compound, functional, remark, result
Se78As17Ge5 glass, r²SCAN with HSE06's shift, a learned potential made the glass, index of refraction at 1550 nm 2.657
Ni76N18P6 glass, r²SCAN, a learned potential made the glass, mass density 7.893 g/cm³; average coordination number 10.8; mean bond distance 2.407 angstrom; per-atom formation energy 0.0276 eV per atom